Calculated properties

La₃BiS₃ (space group Cc, #9), spin-paired calculation by r2SCAN+rVV10 => volume 26.5 A^3/atom